DFT results

With DFT-PBEsol, we obtain for CdZrO3 [R32] a bulk modulus B of 151 GPa.

Calculations on a (110)-cut slab of InAs (with a thickness of about 9 Å) with PBE+D3(BJ) yield an electron affinity (EA) of 4.01 eV.

With PET-OMat-S (machine-learned potential), we obtain for InGaNSb [P3m1] a heat of formation of 0.12 eV/atom.

Calculations on a (010) slab of cerussite (PbCO3) [Pnma] (slab thickness = 10.3 Å) with DFT-PBEsol yield an average nearest-neighbor distance ⟨d_NN⟩ of 1.527 Å, a height difference between the highest and lowest nuclei in the film of 9.797 Å and a min. internuclear distance of 1.249 Å.